GaAlBN<sub>3</sub> (#4), Ge<sub>B</sub> defect, substitution level 1/6 | DFT-r2SCAN | lattice parameter a: 5.164 Å | b lattice parameter: 4.849 Å | lattice parameter c: 5.177 Å | average distance from the dopant site to its 4 nearest neighbors: 1.885 Å | change in average atomic volume: 4.137 %
ZrNiGe (Pnma) | DFT (LDA) | N(E) within ~0.4 eV of E<sub>F</sub>: 0.493 states/eV per atom